First-principles data

At the transition-state theory on rev-vdW-DF2//r2SCAN+rVV10 level, the reaction N-H* + HfCl4 → N-HfCl3* + HCl (first ligand exchange) on silicon (100)-(2×1) surface passivated with one NH2 and one H per dimer, NH2 groups in a line on one side of the dimer row (1.18 nm² cell) (remark: r2SCAN+rVV10 missed its lab check on barriers; a higher saddle may lie on the way; the products lie above the transition state) shows a log10 of the reaction rate per free site in s⁻¹ from the gas at 1 Torr and 300 °C of 4.4, a log10 of the reaction rate per free site in s⁻¹ from the gas at 1 Torr and 400 °C of 3.7, a lg(k/s⁻¹), adsorbed state → TS, at 100 °C of 0.7, a lg(k/s⁻¹), adsorbed state → TS, at 200 °C of 3.3, a lg(k/s⁻¹), adsorbed state → TS, at 300 °C of 5.0 and a lg(k/s⁻¹), adsorbed state → TS, at 400 °C of 6.1.
At the transition-state theory on rev-vdW-DF2//r2SCAN+rVV10 level, the etch step (*O)SiCl3 + HF(g) → *OH + SiCl3F(g) (HF breaking the last Si-O back bond; once the site has reacted with 2 HCl) on amorphous SiO2 with a surface OH concentration of 4.1 × 10¹⁴ cm⁻² (at the Si that starts bonded to O at 1.61, Cl at 2.01, Cl at 2.03 and Cl at 2.04 Å, whose 1.61 Å bond breaks, 1.45 nm² cell) (remark: r2SCAN+rVV10 missed its lab check on barriers; one patch of a glass that a learned potential made; one site of one small amorphous model; the surface is metastable, as it has a lower form) shows a log10 of the reaction rate per free site in s⁻¹ from the gas phase at 1 Torr and 25 °C of -9.5, a log10 of the reaction rate per free site in s⁻¹ from the gas phase at 1 Torr and 250 °C of -4.5, a log10 of the reaction rate per free site in s⁻¹ from the gas phase at 1 Torr and 600 °C of -1.7, a log₁₀[k(25 °C)/s⁻¹] for reaction from the adsorbed complex of -8.7, a log₁₀[k(250 °C)/s⁻¹] for reaction from the adsorbed complex of 0.3 and a log₁₀[k(600 °C)/s⁻¹] for reaction from the adsorbed complex of 5.1.